{"formula": "GeTe(100) [Fm-3m] covered by Ti3InN(100) [Pm-3m], fit 3", "xc": "r²SCAN+rVV10", "remark": "this method failed a lab check: work of separation", "work of separation [J/m^2]": 2.12}
{"formula": "P42/nmc HfO2(001) on P21/c TaON(100)", "xc": "r²SCAN+rVV10", "work of separation [J/m^2]": 3.26, "shortest interfacial contact distance [angstrom]": 2.03, "interface dipole potential step ΔV [eV]": -0.613}
{"formula": "Mo(110)–A-type sesquioxide-type La2O3(0001) interface", "xc": "r²SCAN+rVV10", "remark": "this method failed a lab check: a work of adhesion's change between two substrates", "work of separation [J/m^2]": 1.62, "adhesion work (no more than twice the surface energy of the metal) [J/m^2]": 1.62, "equilibrium wetting angle θeq [°]": 121}
{"formula": "Ti2AlN(0001) [P63/mmc] covered by Zr2Si(101) [I4/mcm]", "xc": "r²SCAN+rVV10", "work of separation [J/m^2]": 3.71, "shortest interfacial contact distance [angstrom]": 2.56, "contact potential difference Φ(Zr2Si) − Φ(Ti2AlN) [eV]": -1.61}